Computed values

## zincblende SiC, Ag_Si defect, 3C polytype, charge 0, spin 3/2, about Td symmetry, nucleus: Si with 4 C at 1.88 to 1.89 Å, 5.34 Å from the atom with the most spin, mean of 12 alike
HSE06 hybrid DFT results
remark: the isotropic part lacks core polarization
isotropic ²⁹Si hyperfine parameter A_iso: 0.69 MHz
anisotropic part b of the silicon-29 hyperfine interaction (where A∥ = a + 2b): -0.13 MHz

## monoclinic HfO2 (space group P21/c), W on Hf's site next to a vacancy of O, charge +1, spin 1/2, on the O site with 4 Hf at a mean 2.20 Å, about C1 symmetry, nucleus: Hf with 6 O at 2.00 to 2.23 Å, 3.48 Å from the atom with the most spin
HSE06 hybrid DFT results
remark: hardly checked against measurements for such a metal; the isotropic part lacks core polarization
isotropic component of the ¹⁷⁷Hf hyperfine tensor: -11.9 MHz
dipolar ¹⁷⁷Hf hyperfine coupling constant T (A∥ = a_iso + 2T): -1.02 MHz

## thermal ALD of TiN on N/Ti-terminated TiN(100) from TiCpCl3, then N2H4, doses: 10 Pa for 2 s then 100 Pa for 10 s, with 5 s purges
a mean-field microkinetic model on rev-vdW-DF2 (worse than guessing on published processes) results
remark: this model missed its lab check; the model lacks some of a nitride's states, so a lack of growth may be false; the model has no sink for the precursor's carbon, so any that stays limits growth; no growth of TiN; that may be false, as this functional puts deposition too far uphill
net number of N atoms deposited per unit area per cycle at 100 °C: 0.00 atoms/nm²
net number of Ti atoms deposited per unit area per cycle at 100 °C: 0.00 atoms/nm²
net number of N atoms deposited per unit area per cycle at 200 °C: 0.00 atoms/nm²
net number of Ti atoms deposited per unit area per cycle at 200 °C: 0.00 atoms/nm²
net number of N atoms deposited per unit area per cycle at 300 °C: 0.00 atoms/nm²
net number of Ti atoms deposited per unit area per cycle at 300 °C: 0.00 atoms/nm²

## the reaction CHCCHCC* → CHCC* + CHC* on Al/Ir-terminated IrAl(110) precovered with 15.6 Al per nm², 1.02 nm² cell
optB88-vdW//rev-vdW-DF2 results
remark: the same calculation in rev-vdW-DF2 missed its lab check on clean surfaces' barriers; the surface itself rearranges; the barrier may be too high, as the path starts above the reactants' lowest state; the products may have a lower form, or attract
activation barrier for the back reaction starting from separately adsorbed products: 0.66 eV